DFT results

CaZrP (calcium zirconium phosphide) (space group P4/nmm, tetragonal) | PET-OMAD-S (machine-learned potential) | GH: 38.24 GPa | Young's modulus E in the Hill approximation: 96.37 GPa | stiffness matrix element C11: 105.3 GPa | stiffness matrix element C12: 68.64 GPa | stiffness matrix element C13: 35.05 GPa | stiffness matrix element C33: 116.5 GPa
Ti₃Ru intermetallic (space group Immm, orthorhombic), (010)-oriented surface, slab thickness = 6.7 Å | HSEsol | work function: 4.63 eV
WSnS₂Se₂, 2D sheet | HSE | D(E) averaged from about 0.4 eV below to about 0.4 eV above EF: 0.233 states/eV per atom
Mg₂HfPt₃ intermetallic (space group P3̄m1, trigonal), (101̄0)-oriented surface, slab thickness = 7.9 Å | r²SCAN | work function: 3.86 eV
MgC2 (space group P42/mnm), (100) surface, 11.8 Å film | HISS | theoretical Eg: 3.93 eV
Sc₂Se (scandium selenide) (space group P3̄m1, trigonal) | r²SCAN | lattice parameter a: 3.639 angstrom | unit cell dimension c: 5.961 angstrom
Sc₆MnAs₂ (scandium manganese arsenide), thin film exposing the (101̄0) face, approximately 12 Å thick, indexed in the ordered unit cell, with Hf on the outermost Sc sites | GGA-PBEsol | net magnetization: 0.04 μ_B/atom
Sc₄ZrCu₅ intermetallic (space group P4/mmm, tetragonal), neutral Sc-on-Zr antisite defect (ScZr), 40 atoms per supercell, pure elements as reference | r²SCAN | formation energy E_f: -0.36 eV
GaPbIO₆ (space group P312, trigonal), (112̄0)-oriented surface, slab thickness = 5.2 Å | HSEsol | theoretical minimum direct band gap: 3.871 eV
copper selenophosphate (Cu₃PSe₄) (space group I4̄2m, tetragonal), Mo dopant on a P site (MoP), substitution level 1/5 | GGA-PBEsol | net magnetic moment of the simulation cell (spin only): 0.959 μ_B | maximum site-projected spin moment: 0.539 μ_B
NbCoGe (niobium cobalt germanide) (space group Pnma, orthorhombic), (001)-oriented surface, slab thickness = 7.1 Å | SevenNet-l3i5 (machine-learned potential) | surface energy σ: 2.07 J/m²
CsAuCdSe2 (space group C2/m), neutral Se vacancy, 30-atom cell | HSE | theoretical widest DOS gap near the Fermi level EF: 2.632 eV | theoretical E_gap (HOMO-LUMO): 2.632 eV
Ca₃In₄Ge₂ (calcium indium germanide) (space group P31m, trigonal) | r2SCAN+rVV10 | D(E) averaged from about 0.4 eV below to about 0.4 eV above EF: 0.339 states/eV per atom
InGa₂AlO₆ (indium gallium aluminum oxide) (space group C2/c, monoclinic), (001)-oriented surface, slab thickness = 5.2 Å | r2SCAN+rVV10 (remark: doubtful: it includes the strain energy of another functional's geometry) | surface energy σ: 1.47 J/m²
ZrPbO₄ (zirconium lead oxide) (space group I4₁/a, tetragonal), (110)-oriented surface, slab thickness = 7.4 Å | SOGGA (remark: doubtful: it includes the strain energy of another functional's geometry) | surface energy σ: 1.05 J/m²
Ti3Pt2PdZn2Al (space group Amm2), (010) surface, 12.8 Å film | HSE | theoretical Eg: 0.00 eV
Ag₄Zn₃ intermetallic (space group I4/mmm, tetragonal), (100)-oriented surface, slab thickness = 4.6 Å | HSE (remark: doubtful: it includes the strain energy of another functional's geometry) | surface energy σ: 0.98 J/m²
RhAl₂ intermetallic (space group P6̄2m, hexagonal), (101̄0)-oriented surface, slab thickness = 18.4 Å | optB88-vdW | work function: 4.80 eV
InGa₃S₄ (indium gallium sulfide) (space group R3m, rhombohedral), neutral vacancy on the S sublattice (VS) (site 1 of 4), 32-atom simulation cell | PBEsol+D3 | theoretical widest DOS gap near the Fermi level EF: 0.481 eV | theoretical E_gap (HOMO-LUMO): 0.481 eV
Hf₆CN₅ (space group R3̄, rhombohedral), neutral vacancy on the C sublattice (VC), 48 atoms per supercell, pure elements as reference | HSE (remark: doubtful: it includes the strain energy of another functional's geometry) | formation energy E_f: 1.92 eV
PdTl2F6 (space group P-3m1), (10-10) surface, 10.2 Å film | HLE16 | theoretical Eg: 1.82 eV
NiFe intermetallic (space group I4₁/amd, tetragonal), (110)-oriented surface, slab thickness = 9.9 Å | HSE12s | D(E) averaged from about 0.2 eV below to about 0.2 eV above EF: 0.238 states/eV per atom | spin polarization near the Fermi level: 5.32 % | maximum site-projected spin moment: 3.453 μ_B
ScAsO3 (space group R3m) | DD-r2SCANH | theoretical Eg: 6.66 eV
Y3Pd12Ag (space group P4/mmm), neutral Pd vacancy (site 1 of 5), 32-atom cell, from the pure elements | TM (remark: doubtful: it includes the strain energy of another functional's geometry) | formation energy E_f: 2.00 eV
Au₆AgIn₃ intermetallic (space group P2₁/m, monoclinic), (100)-oriented surface, slab thickness = 8.2 Å | r2SCAN+SOC | work function: 4.33 eV
Mg₄RhGa intermetallic (space group I4/mcm, tetragonal), neutral vacancy on the Mg sublattice (VMg), 24 atoms per supercell, pure elements as reference | GGA-PBEsol | formation energy E_f: 1.24 eV
rubidium perrhenate (RbReO₄) (space group I4₁/a, tetragonal), (001)-oriented surface, slab thickness = 9.7 Å | r²SCAN | theoretical Eg: 4.78 eV
ScAlCl₆ (scandium aluminum chloride) (space group R3, rhombohedral) | LAK (remark: doubtful: it includes the strain energy of another functional's geometry) | mixing enthalpy with respect to R3̄ ScCl₃ and R3̄ AlCl₃: 11.03 meV atom⁻¹
NiPt intermetallic (space group P3m1, trigonal), (112̄0)-oriented surface, slab thickness = 5.3 Å | GGA-PBEsol | average nearest-neighbor distance: 2.446 angstrom | slab thickness d between the centres of the outermost atoms: 4.013 angstrom | minimum atomic pair distance r_min: 2.333 angstrom
AgCu₉ intermetallic (space group Cmmm, orthorhombic), neutral vacancy on the Cu sublattice (VCu) (site 3 of 5), 50-atom simulation cell | r²SCAN | mean radial shift ⟨Δr⟩ of the defect's first neighbours (negative if inward): -0.022 angstrom | maximum host-atom displacement: 0.098 angstrom
La₅NS₄ (space group I4/mmm, tetragonal), (100)-oriented surface, slab thickness = 8.1 Å | HSE (remark: doubtful) | D(E) averaged from about 0.2 eV below to about 0.2 eV above EF: 0.395 states/eV per atom
CaY3Pt8 (space group P3m1), neutral Y-on-Pt antisite (site 4 of 4), 36-atom cell, from the pure elements | HSE (remark: doubtful: it includes the strain energy of another functional's geometry) | formation energy E_f: 0.94 eV